DFT results

a rhombohedral ZnPdF6(12-32)/monoclinic In2Ge2O7(010) heterostructure was studied in r2SCAN+rVV10 with HSE06 band edges, where its valence offset (film less substrate) equals -1.89 eV and its conduction offset (film less substrate) equals -1.87 eV.